DFT results

- OH-terminated amorphous SiO2 (4.1 OH nm⁻²), band of the twist of CH2 bonded to C and O (one mode per cell) at the reacting site after the step O-H* + SiMe3(OEt) → O-SiMe2(OEt)* + CH4, 1.5 nm² surface cell: PBEsol (remark: not checked against measurements; one small patch, and a learned potential made the glass; the product may have lower forms; rough, from few k-points) infrared intensity (per cell, summed over both in-plane directions) 110 km/mol